Simulation summary

Formula & Space group & System & Functional & Remark & Result \\
\hline
Mn3AlB4 & Pmmm & - & r2SCAN & - & mean vibrational wavenumber of the Mn sublattice 238 cm-1; mean vibrational wavenumber of the Al sublattice 299 cm-1; mean vibrational wavenumber of the B sublattice 612 cm-1 \\
Al$_3$InSb$_4$ & P$\bar{4}$3m & - & r2SCAN+rVV10 and r2SCAN & - & piezoelectric stress coefficient e$_{33}$ maximized over crystal orientation 0.09 C m⁻²; longitudinal piezoelectric d constant maximised over direction 1.2 pC/N; maximum piezoelectric strain constant in shear 2.1 pC/N; abs(d$_h$) 0.0 pC/N; longitudinal g$_{max}$ 10.9 mV m/N; largest electromechanical coupling k_t² 0.1 % \\
lutetium niobate & P2/c & evaluated at temperature T = 300 K & r2SCAN & - & cutoff frequency for 50% of the phonon heat transport 67 cm-1; cutoff frequency for 90% of the phonon heat transport 303 cm-1 \\
spinel Sc$_2$ZnS$_4$ & - & holes & r2SCAN+SOC & The undoped crystal's own electrons and holes change the coefficient by 10 μV/K or more up to 10¹⁸ per cm³ at 900 K, and the second set's often at heavier doping and lower temperature too. Those values hang on the gap, and on giving electrons and holes the same relaxation time. r2SCAN usually makes a gap too narrow. HSE06 gives these bands a gap of 1.53 eV & maximum S²σ/τ at room temperature for abs(S) ≥ 100 μV/K 11 ×10¹⁰ W/(m K² s) \\
chromyl fluoride & P2$_1$/c & - & r2SCAN+rVV10 & - & c$_v$ at 298 K 0.748 J g⁻¹ K⁻¹ \\
InKBr$_3$ & P$\bar{3}$ & electrons & HSE06+SOC & - & peak relaxation-time-normalized power factor at room temperature 3.7 ×10¹⁰ W/(m K² s); peak relaxation-time-normalized power factor at 600 K 8.3 ×10¹⁰ W/(m K² s); peak relaxation-time-normalized power factor at 900 K 10 ×10¹⁰ W/(m K² s) \\
C10H14CuIS2 & C2/m & electrons & HSE06+SOC & - & 300 K Seebeck coefficient when doped to 1e+18 carriers per cubic centimeter -637 μV/K; 300 K Seebeck coefficient when doped to 1e+19 carriers per cubic centimeter -439 μV/K; 300 K Seebeck coefficient when doped to 1e+20 carriers per cubic centimeter -244 μV/K; 300 K Seebeck coefficient when doped to 1e+21 carriers per cubic centimeter -72 μV/K \\
SnLa$_2$SrO$_6$ & R$\bar{3}$ & - & r2SCAN & - & mean vibrational wavenumber of the Sr sublattice 162 cm-1; mean vibrational wavenumber of the La sublattice 128 cm-1; mean vibrational wavenumber of the Sn sublattice 212 cm-1; mean vibrational wavenumber of the O sublattice 368 cm-1 \\
BaI2·2H2O & C2/c & - & r2SCAN & - & maximum polar-mode LO frequency ω$_{LO}$ 3584 cm-1 \\
SiSeS & C2/m & electrons & HSE06+SOC & - & 300 K Seebeck coefficient when doped to 1e+18 carriers per cubic centimeter -530 μV/K; 300 K Seebeck coefficient when doped to 1e+19 carriers per cubic centimeter -333 μV/K; 300 K Seebeck coefficient when doped to 1e+20 carriers per cubic centimeter -146 μV/K; 300 K Seebeck coefficient when doped to 1e+21 carriers per cubic centimeter -38 μV/K \\
holmium oxysulfide & P$\bar{3}$m1 & electrons & HSE06 & - & 600 K Seebeck coefficient when doped to 1e+18 carriers per cubic centimeter -596 μV/K; 600 K Seebeck coefficient when doped to 1e+19 carriers per cubic centimeter -398 μV/K; 600 K Seebeck coefficient when doped to 1e+20 carriers per cubic centimeter -212 μV/K; 600 K Seebeck coefficient when doped to 1e+21 carriers per cubic centimeter -78 μV/K \\
Hg$_4$OF$_6$ & P6$_3$mc & - & r2SCAN & - & E$_{nonpolar}$ − E$_{polar}$ 135 meV/atom \\
DyAs & Fm-3m & - & r2SCAN & - & rms atomic displacement of dysprosium per Cartesian direction at 0 K 0.033 Å; rms atomic displacement of arsenic per Cartesian direction at 0 K 0.039 Å \\
YCoGa5 & P4/mmm & - & r2SCAN & - & superconducting Tc (mu* = 0.10) 0.00 K; superconducting Tc (mu* = 0.16) 0.00 K \\
Heusler InCu$_2$La & - & - & r2SCAN & - & average on-site IFC (La) 130 N/m; average on-site IFC (Cu) 31 N/m; average on-site IFC (In) 69 N/m \\
fergusonite holmium niobate & - & - & r2SCAN & - & c$_v$ at 298 K 0.352 J g⁻¹ K⁻¹ \\
Al$_3$O$_3$N & R$\bar{3}$m & evaluated at temperature T = 300 K & r2SCAN & - & cutoff frequency for 50% of the phonon heat transport in 100 nm grains 193 cm-1; cutoff frequency for 90% of the phonon heat transport in 100 nm grains 425 cm-1 \\
SnZnAg$_2$Te$_2$S$_2$ & Fmm2 & - & HSE06+SOC & - & intrinsic S at room temperature -221 μV/K; intrinsic S at 600 K -84 μV/K; intrinsic S at 900 K -47 μV/K \\
β-MoO3 & P21/c & - & r2SCAN & - & mean vibrational wavenumber of the Mo sublattice 283 cm-1; mean vibrational wavenumber of the O sublattice 448 cm-1 \\
WCr$_2$F$_8$ & P$\bar{1}$ & - & r2SCAN+U & - & c$_v$ at 298 K 0.526 J g⁻¹ K⁻¹ \\
TmAgSe2 & P212121 & Ag 3d core level, reference: silver, in space group 225 & r2SCAN & - & binding energy E$_B$ (E$_{VBM}$ = 0) 367.82 eV; XPS chemical shift -0.48 eV; ΔBE (initial-state contribution) -1.38 eV; final-state contribution to the CLS 0.90 eV \\
CuAlTeSe & Cc & holes & r2SCAN+SOC & - & 900 K Seebeck coefficient when doped to 1e+18 carriers per cubic centimeter 692 μV/K; 900 K Seebeck coefficient when doped to 1e+19 carriers per cubic centimeter 494 μV/K; 900 K Seebeck coefficient when doped to 1e+20 carriers per cubic centimeter 307 μV/K; 900 K Seebeck coefficient when doped to 1e+21 carriers per cubic centimeter 156 μV/K \\
VCa$_6$N$_5$ & P6$_3$/mcm & evaluated at temperature T = 300 K & r2SCAN & - & κ$_{lat}$ 3.3 W m⁻¹ K⁻¹; lattice contribution to thermal conductivity in the isotopically pure limit 3.3 W m⁻¹ K⁻¹; lattice thermal conductivity at a grain size of 100 nm 2.7 W m⁻¹ K⁻¹; lattice thermal diffusivity α$_L$ 1.7 mm²/s; heat capacity at constant volume (C$_v$) 1.98 MJ/(m³ K); heat-capacity-weighted anharmonic linewidth-to-frequency ratio in percent 3.2 \\
AlGaBaS$_4$ & P4/nbm & - & r2SCAN+rVV10 & - & rms atomic displacement of barium per Cartesian direction at 298 K 0.116 Å; rms atomic displacement of gallium per Cartesian direction at 298 K 0.103 Å; rms atomic displacement of aluminum per Cartesian direction at 298 K 0.100 Å; rms atomic displacement of sulfur per Cartesian direction at 298 K 0.106 Å \\